La₂NiP₂ (I4/mmm, tetragonal), +3% biaxial strain in the (100) plane; r²SCAN; atomic volume: 26 Å³/atom